Calculated properties

compound & space group & case & functional & remark & result \\
\hline
a free-standing (011) film of 10 cation layers cut from polar orthorhombic (Pca21) Hf0.5Zr0.5O2 & - & polar axis c, Hf and Zr in alternate planes, bare & PBEsol on r²SCAN+rVV10 geometries & not checked against measurements; it may have no barrier to the lower form; only metastable & vacuum level offset ΔE$_{vac}$ (positive polar face minus negative polar face) -2.22 eV \\
oxygen-vacancy–sulfur complex near the amorphous SiO$_{2}$/amorphous InGaZnO$_{4}$ interface (model no. 2) & - & 0.4 Å into the amorphous SiO2 from interface 1 & HSE & one site in one model & M$_{tot}$ (spin) for charge state +1 1 Bohr magnetons; d(S–Si), shortest bond of the S atom, q = +1 2.174 Å; atomic charge of S in the intrinsic atomic orbital basis, charge state +1 -0.06 e; largest Hirshfeld atomic magnetic moment, on S, in charge state +1 0.76 Bohr magnetons \\
gas-phase dissociative electron attachment e⁻ + Mg(NEt2)(OH) → Mg(OH) + NEt2⁻ & - & - & r²SCAN-D4//ωB97X-D3(BJ) & not checked against measurements & thermochemical reaction threshold ΔE(0 K) 2.12 eV \\
(Ca, Ti)-codoped w-AlN with Ca on 16.7% and Ti on 16.7% of cation sites & - & (0001) film at 0% biaxial strain, one quasi-random Al32Ca8Ti8N48 cell, single domain & r²SCAN & the same calculation in r2SCAN+rVV10 missed its lab check & substrate-clamped piezoelectric constant d$_{33}$,f in the out-of-plane direction 5.67 pm/V \\
zinc-blende GeSi & F-43m & K on Si's site, with the pure elements as reservoirs & r²SCAN with HSE06 band edges & not converged with the cell's size; not checked against measurements & formation energy (E$_{F}$ = E$_{g}$/2) 3.93 eV; preferred defect charge q with the electron chemical potential at mid-gap 0.00 e \\
gallium nitride & - & $\mathrm{Mn_{Ga}}$, in its lowest form at each charge & HSE & not checked against measurements & (+1/0) thermodynamic transition level above the valence band edge 0.89 eV; pressure coefficient of ε(+1/0) − E$_{V}$ 10 meV/GPa; pressure coefficient of the depth of the (+1/0) charge transition level below the conduction band edge 28 meV/GPa \\
SiO$_{2}$-covered 4H-SiC(11$\bar{2}$0) & - & Si atom (bonded to 3 O at 1.62 to 1.63 Å and 1 Si at 2.46 Å; 1.3 Å from the defect's centre; 4.5 Å into the amorphous SiO2 from the interface) at an O vacancy (charge 0; 4.0 Å into the amorphous SiO2 from the interface) in a stack & HSE06 ΔSCF & atoms' shifts narrowly missed their lab check; one small model of the interface; the frozen core made Si's shifts 12% too large in test molecules; includes this model's interface dipole & Si 2p binding energy shift with respect to the average in the interior of defect-free 4H-SiC 1.75 eV \\
cubic carbon & #227 & $\mathrm{Cu_{i}}$, charge +1, no free-carrier scattering, 1e20 defects/cm³, 300 K, relaxation-time approximation & HSE06 (partly with r²SCAN force constants) + T-matrix and Boltzmann transport & the same calculation in r2SCAN missed its lab check on dopants that give free carriers; may not be converged in the phonon mesh; from a small supercell, whose images affect the defect strongly & frequency up to which the spectral thermal conductivity integrates to 50% of κ$_{lat}$ 12 THz; MFP below which phonons contribute 50% of the lattice thermal conductivity 91 nm \\
gas-phase dissociation InMe2Br → InMeBr + CH3 & - & - & PBE0-D3(BJ)//ωB97X-D3(BJ) & not checked against measurements & bond dissociation energy at 0 K 2.54 eV \\
α-quartz silica & - & $\mathrm{C_{O}}$–$\mathrm{P_{Si}}$ complex, charge 0, spin 1/2, about C1 symmetry, nucleus: P with 3 O at 1.57 to 1.58 Å and 1 C at 1.64 Å, part of the defect, 1.64 Å from the atom with the most spin & DD-PBE0 on HSE06 geometries & - & spin density integrated over the atom's Voronoi cell 0.058 electrons \\
Lu-substituted wurtzite GaN (33.3% cation-site substitution) & - & (0001) film at -3% biaxial strain, one quasi-random Ga32Lu16N48 cell, single domain & LDA & not checked against measurements & elastic tensor component C$_{11}$ 281 GPa; elastic tensor component C$_{12}$ 155 GPa; elastic tensor component C$_{13}$ 135 GPa; elastic tensor component C$_{33}$ 288 GPa; elastic tensor component C$_{44}$ 50 GPa \\
tetragonal ordered Ge$_{0.25}$Si$_{0.75}$ & #115 & $\mathrm{Cr_{i}}$, an ordered alloy & r²SCAN with HSE06 band edges & a lower state may be missing; less sure for a partly filled d or f shell; this method missed its lab check & (+1/0) thermodynamic transition level above the valence band edge 0.90 eV; (+1/0) thermodynamic transition level below the conduction band edge 0.02 eV \\
reaction Ru(cod)(CO)3(g) + 19/2 O2(g) → Ru(s) + 11 CO2(g) + 6 H2(g) & - & cod: 1,5-cyclooctadiene & RPBE//rev-vdW-DF2 & this method missed its lab check, putting depositions too far uphill & ZPE-uncorrected reaction energy (electronic energies only) -38.09 eV; free energy change of the reaction at 200 °C, 1 bar of each gas -42.53 eV; free energy change of the reaction at 300 °C, 1 bar of each gas -43.27 eV; free energy change of the reaction at 400 °C, 1 bar of each gas -44.03 eV \\
gas-phase SiH$_{2}$F$_{2}$ fragmenting into SiHF$_{2}$ and atomic hydrogen & - & - & B2GP-PLYP-D3(BJ)//ωB97X-D3(BJ) & not checked against measurements & bond dissociation energy at 0 K 4.00 eV \\
amorphous InGaZnO4 & - & Zn atom (bonded to 4 O; 3.51 Å from the defect) at an O vacancy (charge 0; the missing O was bonded to 1 In and 2 Ga; nearest metals Ga at 1.9 Å, In at 2.2 Å, Ga at 3.0 Å, In at 3.0 Å and Zn at 3.5 Å) & r²SCAN & not checked against measurements; a learned potential made the glass; includes a lasting rearrangement of the glass; with the core hole its sign may differ & initial-state contribution to the Zn 1s binding energy shift from the average over Zn atoms in the defect-free film 0.11 eV; Zn 1s BE shift (initial state only, same atom, defective minus pristine) 0.21 eV \\
manganese on the Ni sublattice at the Σ3 (112)[1$\bar{1}$0] symmetric tilt grain boundary in NiAl with the CsCl structure & - & 1.24 solute atoms per nm² & RPBE & not checked against measurements & minimum E$_{seg}$ with respect to an equivalent bulk NiAl site (negative if bound) -0.25 eV \\
gaseous CoO(OH) & - & name: hydroxooxocobalt & ωB97X-D3(BJ) & - & zero-point energy 0.387 eV \\
isolated Mo adatom on Cu(111) with 25% Au in the top layer & - & - & r²SCAN+rVV10 & not checked against measurements; the added element's arrangement is assumed & lowest hopping diffusion barrier 0.175 eV \\
TiO$_{2}$ (anatase) & - & (101) film at +2% biaxial strain, space group C2/m, the ideal anatase cell's axes & PBEsol on r²SCAN+rVV10 geometries & not checked against measurements & average Born effective charge of Ti along the a axis 6.73 e; average Born effective charge of Ti along the b axis 6.28 e; mean titanium Born dynamical charge along c 5.72 e; average Born effective charge of O along the a axis -3.36 e; average Born effective charge of O along the b axis -3.14 e; mean oxygen Born dynamical charge along c -2.86 e \\
orthorhombic rhodium silicide & #62 & $\mathrm{Rh_{i}}$ & PBEsol + transition-state theory with r²SCAN vibrations & the same calculation in r2SCAN missed its lab check on diffusion in compounds; a lower path may exist & log10 D$_{d}$ ∥ a (defect diffusivity in cm²/s, T = 300 °C) -18.3 \\
TaC & Fm-3m & Cu migration by the vacancy mechanism, on C's site, paired with a vacancy of C, rich limits set by the pure elements or spontaneous vacancies, ignoring other compounds & optB86b-vdW on r²SCAN geometries & the same calculation in r2SCAN missed its lab check; diffusion in real samples may be far faster & activation energy of diffusion with equilibrium vacancies, Ta-rich 2.79 eV; activation energy of diffusion with equilibrium vacancies, C-rich 3.39 eV \\
fluorine adatom on silicon-precovered molybdenum (321) (16.2 × 10¹⁴ Si atoms/cm²) & - & 1.11 nm² cell & optB88-vdW//rev-vdW-DF2 & the same calculation in rev-vdW-DF2 missed its lab check on clean surfaces; the surface itself rearranges & adsorption energy E$_{ads}$ (negative = bound) -5.38 eV; ΔΔE_ads vs. clean surface (positive = weaker binding) 0.42 eV \\
an O vacancy with 2 N in place of 2 O beside it near the interface of amorphous HfO2 on amorphous InGa3Zn2O8 & - & 0.2 Å into the amorphous HfO2 from interface 1 & HISS & one site in one model; the glass itself may hold the carrier; includes a wider rearrangement of the stack; the defect moves or rebonds away from this site; the same calculation in HSE06 missed its lab check & E(+3/+2) − E$_{V}$, with E$_{V}$ of amorphous InGa$_{3}$Zn$_{2}$O$_{8}$ 3.19 eV \\
clean (110) surface of tungsten & - & surface W atom (bonded to 10 W, and to F of the adsorbate; 0.3 Å above the adsorbate-free surface's top heavy atom) beside reacted hexafluorobutadiene (split into 3 × F (on W) and C4F3 (on W)), coverage 0.88 per nm² & RPBE ΔSCF on r²SCAN+rVV10 geometries & its lab check passed, but had no case like this; other products may be lower & Fermi-referenced W 4f7/2 XPS binding energy calibrated to a single measured peak 31.79 eV; W 4f7/2 CLS relative to the substrate component 0.40 eV \\
B adsorbed on free-standing single-layer 2H-WS$_{2}$ & - & - & r²SCAN+rVV10 & the same atoms are lower as another defect; not checked against measurements & binding energy of the free neutral atom to the sheet (positive if bound) 2.07 eV \\
orthorhombic La$_{3}$Os & #62 & r2SCAN structure, axes c < a < b & LAK + Boltzmann transport with a constant mean free path & the same calculation in r2SCAN missed its lab check & ordinary R$_{H}$ (B ∥ a, B → 0, 295 K) 0.480 ×10⁻¹⁰ m³/C; normal Hall coefficient at 295 K (low field along b, negative for n-type conduction) -0.187 ×10⁻¹⁰ m³/C; ordinary weak-field Hall coefficient at 295 K with the field along the c axis (negative for electron-like carriers) -2.19 ×10⁻¹⁰ m³/C; low-field ordinary Hall constant at 295 K, averaged over field directions (positive if hole-like) -0.634 ×10⁻¹⁰ m³/C \\
hydroxylated β-Ga2O3(010), with 5.8 terminal OH and 5.8 bridging OH per nm² & - & reaction OH* + EtSH → SEt* + H2O (surface group's replacement), 1.37 nm² cell & ωB97M-V//r²SCAN+rVV10 & not checked against measurements & E$_{ads}$ before reaction (negative = bound) -0.74 eV; reaction energy from separated reactants to separated products -0.21 eV; overall reaction energy at the best site found, separated reactants to separated products -0.34 eV; reaction energy ΔE, separated reactants → adsorbed products (before desorption) -0.78 eV; ΔE$_{des}$ of the gaseous product 0.56 eV \\
one N atom on free-standing pristine monolayer h-BN & - & at the transition state for passing through & RPBE-D3(0) on r²SCAN+rVV10 geometries & bonds of the sheet break open; changing places with one of the sheet's atoms may be far easier; changing places with one of the sheet's atoms is probably far easier & net spin magnetic moment μ$_{s}$ 1 Bohr magnetons \\
bare ZrN(100) & - & - & r²SCAN+rVV10 & - & work function φ 2.30 eV \\
P21/c HfO$_{2}$ & - & clamped to the polar phase's (001) plane at -1% biaxial strain, in its own lowest orientation & r²SCAN+rVV10 & not checked against measurements & energy relative to the polar orthorhombic Pca2_1 film -36.7 meV per formula unit \\
aluminum–germanium co-doped tetragonal HfO$_{2}$ (P42/nmc), on 12.5% and 6.25% of cation sites respectively, with 3.12% of O sites vacant as compensation & - & stress-free, one quasi-random Hf26Al4Ge2O62 cell & r²SCAN+rVV10 & the tetragonal cell is distorted, and is tetragonal only on average & average Born effective charge of Al 3.18 e; average Born effective charge of Hf 5.08 e; average Born effective charge of Ge 4.07 e; average Born effective charge of O -2.47 e \\
monoclinic P21/c ZrO$_{2}$ co-doped with Ga (12.5%) and Nb (12.5%) on the cation sublattice & - & stress-free, one quasi-random Zr24Ga4Nb4O64 cell & GGA-PBEsol & not checked against measurements & smallest of the three pseudocubic lattice parameters 5.077 Å; length of the middle pseudocubic axis 5.120 Å; long-axis lattice parameter of the pseudocubic cell 5.304 Å \\